Relaxed structures from a DFT study of atomic N adsorbed on bare TaC(100)

They can include metastable forms and reference structures, such as a clean host or a free molecule. Learned potentials proposed many of the starting structures, and made any amorphous part.

A slab (C52NTa52), relaxed in rev-vdW-DF2 with the first 52 atoms held:
105
Lattice="11.3795 0 0 0 11.3795 0 0 0 24.0528" pbc="T T F"
C 0 0 5.011
Ta 2.189 0.438 5.011
C 4.377 0.875 5.011
Ta 6.565 1.313 5.011
C 8.753 1.751 5.011
Ta 10.942 2.189 5.011
C 1.751 2.626 5.011
Ta 3.939 3.064 5.011
C 6.128 3.502 5.011
Ta 8.316 3.939 5.011
C 10.504 4.377 5.011
Ta 1.313 4.815 5.011
C 3.502 5.253 5.011
Ta 5.69 5.69 5.011
C 7.878 6.128 5.011
Ta 10.066 6.565 5.011
C 0.875 7.002 5.011
Ta 3.064 7.44 5.011
C 5.253 7.878 5.011
Ta 7.44 8.316 5.011
C 9.629 8.753 5.011
Ta 0.438 9.191 5.011
C 2.626 9.629 5.011
Ta 4.815 10.066 5.011
C 7.002 10.504 5.011
Ta 9.191 10.942 5.011
Ta 0 0 7.243
C 2.189 0.438 7.243
Ta 4.377 0.875 7.243
C 6.565 1.313 7.243
Ta 8.753 1.751 7.243
C 10.942 2.189 7.243
Ta 1.751 2.626 7.243
C 3.939 3.064 7.243
Ta 6.128 3.502 7.243
C 8.316 3.939 7.243
Ta 10.504 4.377 7.243
C 1.313 4.815 7.243
Ta 3.502 5.253 7.243
C 5.69 5.69 7.243
Ta 7.878 6.128 7.243
C 10.066 6.565 7.243
Ta 0.875 7.002 7.243
C 3.064 7.44 7.243
Ta 5.253 7.878 7.243
C 7.44 8.316 7.243
Ta 9.629 8.753 7.243
C 0.438 9.191 7.243
Ta 2.626 9.629 7.243
C 4.815 10.066 7.243
Ta 7.002 10.504 7.243
C 9.191 10.942 7.243
Ta 2.187 0.434 9.415
Ta 6.568 1.315 9.405
Ta 10.944 2.185 9.398
Ta 3.944 3.069 9.405
Ta 8.308 3.933 9.405
Ta 1.3 4.827 9.412
Ta 5.68 5.688 9.403
Ta 10.085 6.594 9.443
Ta 3.033 7.453 9.429
Ta 7.454 8.312 9.415
Ta 0.424 9.169 9.394
Ta 4.822 10.068 9.405
Ta 9.211 10.918 9.43
C 4.378 0.878 9.494
C 8.758 1.742 9.496
C 1.751 2.631 9.492
C 6.127 3.501 9.492
C 10.497 4.376 9.487
C 3.495 5.259 9.5
C 7.878 6.124 9.491
C 0.877 7.001 9.499
C 5.248 7.878 9.496
C 9.625 8.754 9.499
C 2.622 9.634 9.496
C 7.008 10.504 9.499
C 0.008 11.373 9.493
Ta 0.032 0.066 11.572
Ta 4.385 0.901 11.561
Ta 8.756 1.737 11.564
Ta 1.758 2.647 11.561
Ta 6.13 3.497 11.563
Ta 10.483 4.358 11.557
Ta 3.511 5.253 11.57
Ta 7.869 6.104 11.558
C 10.019 6.497 11.647
Ta 0.897 6.945 11.64
Ta 5.246 7.875 11.565
Ta 9.569 8.751 11.64
Ta 2.684 9.688 11.574
Ta 6.996 10.512 11.571
C 2.2 0.453 11.712
C 6.572 1.316 11.743
C 10.945 2.185 11.744
C 3.941 3.074 11.734
C 8.308 3.933 11.73
C 1.308 4.829 11.745
C 5.681 5.693 11.736
C 7.452 8.319 11.739
C 4.822 10.071 11.746
C 3.059 7.449 11.761
C 9.2 10.937 11.759
C 0.52 9.314 12.227
N 11.279 8.378 12.923

A slab (C52NTa52), relaxed in vdW-DF2 with the first 52 atoms held:
105
Lattice="11.6168 0 0 0 11.6168 0 0 0 24.5544" pbc="T T F"
C 0 0 5.115
Ta 2.235 0.447 5.115
C 4.468 0.893 5.115
Ta 6.702 1.34 5.115
C 8.936 1.787 5.115
Ta 11.17 2.235 5.115
C 1.787 2.68 5.115
Ta 4.021 3.128 5.115
C 6.255 3.575 5.115
Ta 8.49 4.021 5.115
C 10.723 4.468 5.115
Ta 1.34 4.915 5.115
C 3.575 5.362 5.115
Ta 5.808 5.808 5.115
C 8.043 6.255 5.115
Ta 10.276 6.702 5.115
C 0.893 7.148 5.115
Ta 3.128 7.596 5.115
C 5.362 8.043 5.115
Ta 7.596 8.49 5.115
C 9.83 8.936 5.115
Ta 0.447 9.383 5.115
C 2.68 9.83 5.115
Ta 4.915 10.276 5.115
C 7.148 10.723 5.115
Ta 9.383 11.17 5.115
Ta 0 0 7.394
C 2.235 0.447 7.394
Ta 4.468 0.893 7.394
C 6.702 1.34 7.394
Ta 8.936 1.787 7.394
C 11.17 2.235 7.394
Ta 1.787 2.68 7.394
C 4.021 3.128 7.394
Ta 6.255 3.575 7.394
C 8.49 4.021 7.394
Ta 10.723 4.468 7.394
C 1.34 4.915 7.394
Ta 3.575 5.362 7.394
C 5.808 5.808 7.394
Ta 8.043 6.255 7.394
C 10.276 6.702 7.394
Ta 0.893 7.148 7.394
C 3.128 7.596 7.394
Ta 5.362 8.043 7.394
C 7.596 8.49 7.394
Ta 9.83 8.936 7.394
C 0.447 9.383 7.394
Ta 2.68 9.83 7.394
C 4.915 10.276 7.394
Ta 7.148 10.723 7.394
C 9.383 11.17 7.394
Ta 0.434 9.362 9.549
Ta 2.226 0.438 9.605
Ta 6.703 1.345 9.585
Ta 11.171 2.231 9.581
Ta 4.03 3.134 9.586
Ta 8.478 4.013 9.587
Ta 1.325 4.931 9.598
Ta 5.8 5.805 9.584
Ta 10.305 6.744 9.65
Ta 3.085 7.614 9.62
Ta 7.612 8.486 9.601
Ta 4.924 10.275 9.588
Ta 9.412 11.135 9.622
C 4.467 0.897 9.713
C 8.941 1.774 9.717
C 1.788 2.689 9.709
C 6.255 3.574 9.71
C 10.715 4.465 9.702
C 3.57 5.371 9.72
C 8.043 6.251 9.706
C 0.897 7.151 9.728
C 5.357 8.043 9.715
C 9.829 8.938 9.727
C 2.675 9.836 9.721
C 7.152 10.724 9.718
C 0.008 11.608 9.718
Ta 0.041 0.09 11.834
Ta 4.473 0.932 11.808
Ta 8.936 1.763 11.812
Ta 1.798 2.711 11.807
Ta 6.263 3.565 11.811
Ta 10.688 4.44 11.802
Ta 3.602 5.358 11.818
Ta 8.032 6.219 11.803
Ta 5.354 8.034 11.813
Ta 2.759 9.906 11.836
Ta 7.126 10.741 11.819
C 10.224 6.626 11.885
Ta 0.938 7.054 11.903
Ta 9.727 8.94 11.902
C 2.247 0.464 11.958
C 6.709 1.342 11.988
C 11.173 2.228 11.993
C 4.024 3.138 11.98
C 8.481 4.015 11.975
C 1.335 4.931 11.996
C 5.799 5.811 11.98
C 3.121 7.6 12.009
C 7.609 8.492 11.989
C 4.922 10.28 11.995
C 9.39 11.161 12.008
C 0.556 9.546 12.609
N 11.535 8.584 13.197

A slab (C52NTa52), relaxed in RPBE with the first 52 atoms held:
105
Lattice="11.4601 0 0 0 11.4601 0 0 0 24.2232" pbc="T T F"
C 0 0 5.047
Ta 2.204 0.441 5.047
C 4.408 0.881 5.047
Ta 6.612 1.322 5.047
C 8.815 1.763 5.047
Ta 11.02 2.204 5.047
C 1.763 2.644 5.047
Ta 3.966 3.085 5.047
C 6.171 3.526 5.047
Ta 8.375 3.966 5.047
C 10.579 4.408 5.047
Ta 1.322 4.849 5.047
C 3.526 5.29 5.047
Ta 5.73 5.73 5.047
C 7.934 6.171 5.047
Ta 10.137 6.612 5.047
C 0.881 7.052 5.047
Ta 3.085 7.493 5.047
C 5.29 7.934 5.047
Ta 7.493 8.375 5.047
C 9.697 8.815 5.047
Ta 0.441 9.256 5.047
C 2.644 9.697 5.047
Ta 4.849 10.137 5.047
C 7.052 10.579 5.047
Ta 9.256 11.02 5.047
Ta 0 0 7.294
C 2.204 0.441 7.294
Ta 4.408 0.881 7.294
C 6.612 1.322 7.294
Ta 8.815 1.763 7.294
C 11.02 2.204 7.294
Ta 1.763 2.644 7.294
C 3.966 3.085 7.294
Ta 6.171 3.526 7.294
C 8.375 3.966 7.294
Ta 10.579 4.408 7.294
C 1.322 4.849 7.294
Ta 3.526 5.29 7.294
C 5.73 5.73 7.294
Ta 7.934 6.171 7.294
C 10.137 6.612 7.294
Ta 0.881 7.052 7.294
C 3.085 7.493 7.294
Ta 5.29 7.934 7.294
C 7.493 8.375 7.294
Ta 9.697 8.815 7.294
C 0.441 9.256 7.294
Ta 2.644 9.697 7.294
C 4.849 10.137 7.294
Ta 7.052 10.579 7.294
C 9.256 11.02 7.294
Ta 0.427 9.235 9.448
Ta 2.201 0.435 9.484
Ta 6.615 1.325 9.471
Ta 11.021 2.2 9.464
Ta 3.972 3.091 9.472
Ta 8.367 3.961 9.471
C 10.572 4.407 9.55
Ta 1.31 4.862 9.479
Ta 5.72 5.728 9.469
Ta 10.159 6.643 9.513
Ta 3.053 7.507 9.499
Ta 7.507 8.371 9.482
Ta 4.857 10.138 9.471
Ta 9.278 10.993 9.5
C 4.408 0.885 9.556
C 8.82 1.753 9.558
C 1.763 2.65 9.554
C 6.17 3.526 9.553
C 3.52 5.298 9.562
C 7.935 6.168 9.553
C 0.884 7.052 9.568
C 5.285 7.934 9.558
C 9.694 8.816 9.567
C 2.64 9.703 9.561
C 7.057 10.578 9.561
C 0.007 11.454 9.558
Ta 4.414 0.91 11.635
Ta 8.817 1.748 11.639
Ta 1.771 2.667 11.634
Ta 6.174 3.522 11.637
Ta 10.555 4.389 11.631
Ta 3.537 5.291 11.644
Ta 7.925 6.145 11.632
Ta 5.283 7.93 11.64
Ta 7.043 10.588 11.646
Ta 0.034 0.069 11.651
C 10.092 6.545 11.737
Ta 0.904 6.992 11.722
Ta 9.634 8.814 11.722
Ta 2.704 9.758 11.653
C 2.216 0.457 11.803
C 6.618 1.325 11.834
C 11.022 2.2 11.834
C 3.969 3.096 11.824
C 8.367 3.961 11.82
C 1.317 4.866 11.836
C 5.722 5.734 11.827
C 7.507 8.378 11.83
C 4.855 10.142 11.836
C 9.264 11.015 11.849
C 3.082 7.501 11.851
C 0.527 9.386 12.35
N 11.361 8.443 13.036
